Computed values

* a-In–Ga–Zn–O with cation ratio In:Ga:Zn = 4:2:3, In atom (bonded to 5 O; 3.21 Å from the defect) at an O vacancy holding one H (charge +1; as H on metal; the missing O was bonded to 1 In, 1 Ga and 1 Zn; nearest metals Ga at 2.0 Å, Zn at 2.0 Å, In at 2.2 Å, In at 3.2 Å and In at 3.3 Å): r²SCAN (remark: not checked against measurements; a learned potential made the glass; includes a lasting rearrangement of the glass; without the cell's charged background, about 0.2 eV higher per unit of positive charge; with the core hole its sign may differ) ΔE_B(In 1s, initial state) with respect to the pristine-film In average 0.28 eV, initial-state indium 1s core-electron binding energy minus that of the same atom without the defect 0.30 eV
* amorphous InGaZnO4 (cooled at 270 K/ps), In atom (with a share of the trapped electrons; neighbours O at 2.11, 2.18 and 2.23 Å; nearest metal In at 2.80 Å; 3.6 Å from the defect) at interstitial H (charge -1; as a hydroxyl; nearest metals Ga at 2.3 Å, Ga at 2.8 Å, In at 3.3 Å, In at 3.3 Å and In at 3.6 Å): r²SCAN (remark: not checked against measurements; a learned potential made the glass; metals trap two of the electrons, and in HSE06 such forms are almost never as stable as charge +1; without the cell's charged background, about 0.2 eV higher per unit of positive charge; with the core hole its sign may differ) ΔE_B(In 1s, initial state) with respect to the pristine-film In average 0.00 eV, initial-state indium 1s core-electron binding energy minus that of the same atom without the defect -0.20 eV
* a-In–Ga–Zn–O with cation ratio In:Ga:Zn = 2:1:2, In atom (bonded to 4 O; to 5 O without the defect; 2.55 Å from the defect) at an O vacancy holding two H (charge 0; as two H on metals; the missing O was bonded to 3 In and 1 Ga; nearest metals Ga at 1.9 Å, In at 2.3 Å, In at 2.6 Å, In at 2.6 Å and Ga at 3.3 Å): r²SCAN (remark: not checked against measurements; a learned potential made the glass; with the core hole its sign may differ) ΔE_B(In 1s, initial state) with respect to the pristine-film In average 0.39 eV, initial-state indium 1s core-electron binding energy minus that of the same atom without the defect 0.31 eV
* amorphous In-Ga-Zn oxide (In:Ga:Zn = 4:1:1), In atom (neighbours O at 2.12, 2.15, 2.15 and 2.26 Å; H at 1.79 Å; nearest metal Ga at 3.08 Å; 1.79 Å from the defect) at an O vacancy holding one H (charge +1; as H on metal; the missing O was bonded to 4 In; nearest metals In at 2.0 Å, In at 2.3 Å, In at 2.6 Å, In at 2.6 Å and In at 3.5 Å): r²SCAN (remark: not checked against measurements; a learned potential made the glass; without the cell's charged background, about 0.2 eV higher per unit of positive charge; with the core hole its sign may differ) ΔE_B(In 1s, initial state) with respect to the pristine-film In average 0.27 eV, initial-state indium 1s core-electron binding energy minus that of the same atom without the defect 0.41 eV
* glassy In2O3, In atom (neighbours O at 2.11, 2.12, 2.17, 2.20, 2.25 and 2.54 Å; nearest metal In at 3.21 Å; 2.58 Å from the defect) at interstitial H (charge +1; as a hydroxyl; nearest metals In at 2.6 Å, In at 2.6 Å, In at 2.6 Å, In at 3.1 Å and In at 3.5 Å): r²SCAN (remark: not checked against measurements; a learned potential made the glass; without the cell's charged background, about 0.2 eV higher per unit of positive charge; with the core hole its sign may differ) ΔE_B(In 1s, initial state) with respect to the pristine-film In average 0.39 eV, initial-state indium 1s core-electron binding energy minus that of the same atom without the defect 0.39 eV
* a-In–Ga–Zn–O with cation ratio In:Ga:Zn = 3:1:1, In atom (bonded to 5 O; 2.97 Å from the defect) at interstitial H (charge +1; as a hydroxyl; nearest metals Zn at 2.5 Å, In at 2.7 Å, Zn at 2.7 Å, In at 2.8 Å and Zn at 2.8 Å): r²SCAN (remark: not checked against measurements; a learned potential made the glass; without the cell's charged background, about 0.2 eV higher per unit of positive charge; with the core hole its sign may differ) ΔE_B(In 1s, initial state) with respect to the pristine-film In average 0.34 eV, initial-state indium 1s core-electron binding energy minus that of the same atom without the defect 0.26 eV
* a-In–Ga–Zn–O with cation ratio In:Ga:Zn = 2:1:1, In atom (bonded to 5 O; 2.70 Å from the defect) at an O vacancy (charge +2; the missing O was bonded to 2 In and 2 Zn; nearest metals Zn at 1.8 Å, Zn at 2.1 Å, In at 2.3 Å, In at 2.7 Å and Ga at 3.3 Å): r²SCAN (remark: not checked against measurements; a learned potential made the glass; includes a lasting rearrangement of the glass; without the cell's charged background, about 0.2 eV higher per unit of positive charge; with the core hole its sign may differ) ΔE_B(In 1s, initial state) with respect to the pristine-film In average 0.02 eV, initial-state indium 1s core-electron binding energy minus that of the same atom without the defect -0.12 eV
* a-In–Ga–Zn–O with cation ratio In:Ga:Zn = 2:2:1, In atom (bonded to 5 O and 1 H; to 5 O without the defect; 2.11 Å from the defect) at interstitial H (charge -1; as H on metal; nearest metals Zn at 1.6 Å, In at 2.1 Å, Ga at 2.7 Å, In at 2.8 Å and In at 3.3 Å): r²SCAN (remark: not checked against measurements; a learned potential made the glass; usually not the lowest form at this charge; includes a lasting rearrangement of the glass; without the cell's charged background, about 0.2 eV higher per unit of positive charge; with the core hole its sign may differ) ΔE_B(In 1s, initial state) with respect to the pristine-film In average 0.23 eV, initial-state indium 1s core-electron binding energy minus that of the same atom without the defect 0.19 eV
* a-In-Ga-O (cation ratio In:Ga = 3:1), In atom (with a share of the trapped electrons; neighbours O at 2.09, 2.10, 2.13 and 2.37 Å; nearest metal In at 2.98 Å; 3.73 Å from the defect) at interstitial H (charge -1; as a hydroxyl; nearest metals In at 2.6 Å, In at 2.8 Å, In at 2.8 Å, In at 2.9 Å and Ga at 3.0 Å): r²SCAN (remark: not checked against measurements; a learned potential made the glass; the structure isn't a minimum in HSE06; it may ionize in a larger cell; metals trap two of the electrons, and in HSE06 such forms are almost never as stable as charge +1; includes a lasting rearrangement of the glass; without the cell's charged background, about 0.2 eV higher per unit of positive charge; with the core hole its sign may differ) ΔE_B(In 1s, initial state) with respect to the pristine-film In average 0.44 eV, initial-state indium 1s core-electron binding energy minus that of the same atom without the defect 0.43 eV